First-principles data

hexagonal Cu3Ru in No. 187 was studied in MACE-MPA-0 (machine-learned potential), where its ΔH_f equals 0.16 eV atom⁻¹.

Within PBE+U, tetragonal Mn2TbBaO5 in No. 129 is found to have a ΔH_f of -2.82 eV atom⁻¹.